Simulation summary

## zinc-blende SiGe [F-43m], Sb on Si's site next to interstitial O, an ordered alloy, charge -1, atom: Sb with 4 Ge at 2.59 to 2.63 Å and 1 O at 2.63 Å, part of the defect
HSE06 ΔSCF on r²SCAN geometries results
remark: such values missed their lab check, which had only other elements; one k-point can split like atoms by about 0.3 eV
Sb 3d core-level binding energy shift relative to substitutional Sb on the Si site in charge state +1: -0.69 eV